Computed values

Task: estimate the ωB97X-D3(BJ) result for the transition state of the gas-phase ligand exchange NiCl2 + GeH4 → NiHCl + GeH3Cl (triplet path).
Answer: imag. freq. (abs. value) 193 cm^-1, Ni–Ge bond length (additional bond between the reactants) 2.97 Å, Mayer bond order of the extra nickel–germanium bond connecting the two reactant fragments 0.20, sum of Hirshfeld charges on the atoms of the first reactant -0.10 e and spin density summed over the first reactant's atoms 1.84